RuBiO3 (No. 221) (in the unit cell of CrBiO3) was studied in LAK, where its near-Fermi-level density of states (DOS, window half-width ≈ 0.4 eV) equals 0.731 states/eV per atom. Hf2NiCu3AlGa (No. 156) (pressure: 7.5 GPa) was studied in PBEsol, where its near-Fermi-level density of states (DOS, window half-width ≈ 0.4 eV) equals 0.416 states/eV per atom. MgYPd4SnPb (No. 12) (pressure: 10 GPa) was studied in mBEEF, where its near-Fermi-level density of states (DOS, window half-width ≈ 0.4 eV) equals 0.383 states/eV per atom. Ru2VO6 (No. 136) (in the unit cell of Ta2VO6) was studied in PBEsol, where its near-Fermi-level density of states (DOS, window half-width ≈ 0.4 eV) equals 0.785 states/eV per atom. Within PBEsol, BiAsTe (Pnma) (on the lattice of BiAsSe) is found to have a near-Fermi-level density of states (DOS, window half-width ≈ 0.4 eV) of 0.196 states/eV per atom. Hf2CoIn (P4/mmm) (spins ferromagnetic) was studied in r2SCAN-L, where its near-Fermi-level density of states (DOS, window half-width ≈ 0.4 eV) equals 0.771 states/eV per atom, its spin polarization near the Fermi level equals 11.09 % and its largest local magnetic moment (spin contribution) equals 0.980 Bohr magnetons. Within SOGGA, HfZr2Pt4Ge2Si2 (No. 71) is found to have a near-Fermi-level density of states (DOS, window half-width ≈ 0.4 eV) of 0.317 states/eV per atom. Within r2SCAN, Ta4CrW3N4 (I4mm) (+3% biaxial strain in the (001) plane, other dimensions held) is found to have a near-Fermi-level density of states (DOS, window half-width ≈ 0.4 eV) of 0.320 states/eV per atom and an average in-plane stress (tensile positive) of 21.16 GPa. Mg4Ti4FeRu3Ni4 (No. 215) was studied in PBEsol, where its near-Fermi-level density of states (DOS, window half-width ≈ 0.4 eV) equals 0.493 states/eV per atom. Within v2-sregTM, Fe3Pd5 (No. 65) (spin polarization neglected) is found to have a near-Fermi-level density of states (DOS, window half-width ≈ 0.4 eV) of 2.120 states/eV per atom. Ti4CoCu8Al3 (No. 123) (ε_biax = +0.8% in the (001) plane) was studied in PBEsol, where its near-Fermi-level density of states (DOS, window half-width ≈ 0.4 eV) equals 0.760 states/eV per atom, its spin polarization near the Fermi level equals -8.20 %, its largest local magnetic moment (spin contribution) equals 1.277 Bohr magnetons, its E_strain equals 0.410 meV/atom and its average in-plane stress (tensile positive) equals 0.745 GPa. Ti6O (No. 163) was studied in PBEsol, where its near-Fermi-level density of states (DOS, window half-width ≈ 0.4 eV) equals 0.836 states/eV per atom. ScMo2AlIn3 (No. 8) was studied in r2SCAN-L, where its near-Fermi-level density of states (DOS, window half-width ≈ 0.4 eV) equals 0.567 states/eV per atom. HgMn6Te7 (No. 119) was studied in PBEsol, where its near-Fermi-level density of states (DOS, window half-width ≈ 0.4 eV) equals 0.613 states/eV per atom, its spin polarization near the Fermi level equals -63.16 % and its largest local magnetic moment (spin contribution) equals 4.252 Bohr magnetons. ordered EuAu5Al0.5Ga0.5 (No. 115) (in the unit cell of Ca2Au10AlGa) was studied in PBEsol, where its near-Fermi-level density of states (DOS, window half-width ≈ 0.4 eV) equals 1.298 states/eV per atom, its spin polarization near the Fermi level equals 72.75 % and its largest local magnetic moment (spin contribution) equals 6.482 Bohr magnetons. Within AM05, MgZrRuRh (F-43m) is found to have a near-Fermi-level density of states (DOS, window half-width ≈ 0.4 eV) of 0.569 states/eV per atom. Within r2SCAN, ordered MgHf0.5Zr0.5RhGa (No. 115) (P-4m2-ordered, unlike-pair fraction 33%) is found to have a near-Fermi-level density of states (DOS, window half-width ≈ 0.4 eV) of 0.389 states/eV per atom. Within HSEsol+SOC, Mg2ZrTaN4 (No. 74) (Imma-ordered, unlike-pair fraction 62%) is found to have a near-Fermi-level density of states (DOS, window half-width ≈ 0.4 eV) of 0.118 states/eV per atom. Nb2Sn3Te10 (No. 164) was studied in rev-vdW-DF2, where its near-Fermi-level density of states (DOS, window half-width ≈ 0.4 eV) equals 0.648 states/eV per atom. Within PBEsol, La4In5Se13 (No. 55) (in the unit cell of La4In5S13) is found to have a near-Fermi-level density of states (DOS, window half-width ≈ 0.4 eV) of 0.156 states/eV per atom, a modulus of rigidity (Hill average) of 20.70 GPa, an E_Hill of 58.24 GPa, a Voigt-Reuss-Hill Poisson ratio ν_VRH of 0.406, a longitudinal sound speed in the polycrystalline material of 4.311 km s⁻¹ and a vt (polycrystal) of 1.711 km s⁻¹. Ta3Nb2CrC6 (No. 156) (-1.5% strain applied along the [1-100] axis) was studied in r2SCAN, where its near-Fermi-level density of states (DOS, window half-width ≈ 0.4 eV) equals 0.305 states/eV per atom, its spin polarization near the Fermi level equals -0.44 % and its largest local magnetic moment (spin contribution) equals 2.154 Bohr magnetons. Hf5ZrSe8 (P1) (+1% uniaxial strain along [001]) was studied in PBEsol, where its near-Fermi-level density of states (DOS, window half-width ≈ 0.4 eV) equals 0.502 states/eV per atom, its E_strain equals 0.754 meV/atom and its uniaxial stress (+ tensile, − compressive) equals 1.074 GPa. Within v2-sregTM, LaZnAlGaPb (No. 99) is found to have a near-Fermi-level density of states (DOS, window half-width ≈ 0.4 eV) of 0.484 states/eV per atom. Tl4Ga4SeSTe6 (Pm) was studied in r2SCAN, where its near-Fermi-level density of states (DOS, window half-width ≈ 0.4 eV) equals 0.289 states/eV per atom. Mn2FeAl3 (No. 123) was studied in SOGGA, where its near-Fermi-level density of states (DOS, window half-width ≈ 0.4 eV) equals 0.873 states/eV per atom and its largest local magnetic moment (spin contribution) equals 2.080 Bohr magnetons. Within r2SCAN+SOC, Y4Pb3Si5 (No. 5) is found to have a near-Fermi-level density of states (DOS, window half-width ≈ 0.4 eV) of 0.412 states/eV per atom. PtMoO4 (No. 13) was studied in r2SCAN, where its near-Fermi-level density of states (DOS, window half-width ≈ 0.4 eV) equals 0.388 states/eV per atom. NbRe3Se6Te2 (No. 156) was studied in HSE06+D3(BJ), where its near-Fermi-level density of states (DOS, window half-width ≈ 0.4 eV) equals 0.491 states/eV per atom. Si5C (No. 10) (ε_biax = -1.5% in the (001) plane) was studied in r2SCAN, where its near-Fermi-level density of states (DOS, window half-width ≈ 0.4 eV) equals 0.088 states/eV per atom. Ta2MnAu9 (No. 123) was studied in HSE06, where its near-Fermi-level density of states (DOS, window half-width ≈ 0.4 eV) equals 0.468 states/eV per atom, its spin polarization near the Fermi level equals -5.43 % and its largest local magnetic moment (spin contribution) equals 4.710 Bohr magnetons. Within rev-vdW-DF2, NbMo3Se7Te (No. 156) (ε_biax = -1% in the (0001) plane) is found to have a near-Fermi-level density of states (DOS, window half-width ≈ 0.4 eV) of 0.322 states/eV per atom, an E_strain of 2.856 meV/atom and an average in-plane stress (tensile positive) of -2.039 GPa. MgAlSc8Cd2Zn4 (No. 10) was studied in N12, where its near-Fermi-level density of states (DOS, window half-width ≈ 0.4 eV) equals 0.888 states/eV per atom.